Simulation summary

At the G0W0@r²SCAN (with r²SCAN's spin-orbit coupling added) level, TeSeO4 in Ima2 shows a computed lowest direct G₀W₀ quasiparticle gap including SOC of 4.75 eV and a computed energy difference between the lowest direct and fundamental quasiparticle gaps (G₀W₀ including spin–orbit coupling) of 0.13 eV. According to r2SCAN meta-GGA, Li1 O7 P2 Sc1 in C2 has a computed band gap of 5.61 eV. According to r²SCAN+rVV10, O3 Rb2 Sn2 in C2/c has a net spin moment of 0.00 μB/atom. According to r²SCAN+rVV10 with independent particles and HSE06's gap, Br1 Cl4 Cs1 in P-1 has an ε∞ (IPA) of 3.86, an Abbe no. of 13.3, a variation of the optical absorption onset with polarisation of 0.23 eV and an α at λ = 589 nm of 0.00 per μm. At the HSE06 hybrid DFT level, Hg1 Rh2 S4 in Fd-3m shows a computed Eg^dir of 1.82 eV and a computed band gap with SOC of 1.70 eV. At the HSE06 hybrid DFT level, Cd3 O6 Te1 in R3 shows an atomic volume of 12.9 A^3/atom. According to r²SCAN+rVV10, Bi1 Li2 Sn1 in Fm-3m has a mass per unit volume of 6.55 g/cm³, an energy above the convex hull of competing phases of 75 meV per atom, a cohesive energy Ec of 2.66 eV atom⁻¹ and a DOS at EF of 0.33 per eV per atom. At the HSE06 hybrid DFT level, Ge2 H1 Si1 in R-3m shows a computed Eg^dir of 1.47 eV. At the r²SCAN linear response level, Ba1 Cr1 Te2 in Cmcm (transition: Néel) shows a Weiss temperature from linear-response exchange parameters of -461 K, a magnon bandwidth from linear-response theory of 71 meV and a magnon velocity from linear response of 31.5 km/s. According to r2SCAN meta-GGA, Hg1 Rb1 Sc1 Te3 in Cmcm has a mass per unit volume of 5.76 g/cm³ and a cohesive energy Ec of 3.04 eV atom⁻¹. At the r2SCAN meta-GGA level, B4 Ta1 Ti1 in P6/mmm shows a bulk resistivity at room temperature of 5.6 μΩ-cm. At the r²SCAN+rVV10 with independent particles and HSE06's gap, at 589 nm level, Br2 Cl1 Cs1 in Pmc2_1 shows a birefringence at 589 nm (if below the direct band gap) of 0.938 and a refractive index n at 589 nm (below the direct band gap) of 2.21. At the HSE06+D3 level, α-ZrNI shows a net spin moment of 0.00 μB/atom. At the r²SCAN+rVV10, from the Fermi surface level, Hf1 Te3 in P2_1/m shows an average plasma frequency ωp of 3.61 eV. At the HSE06 hybrid DFT level, Br4 Nb1 O1 Tl1 in C2 shows a computed Eg^dir of 2.10 eV. At the r2SCAN meta-GGA level, Al1 Ca1 Ir1 in Cmcm shows an ω_log (r2SCAN) of 12.7 meV, a clean-limit London penetration depth (r2SCAN) of 47 nm, a ξ_clean (r²SCAN) of 4385 nm and an electron–phonon coupling constant times mean square phonon energy in r2SCAN of 128 meV².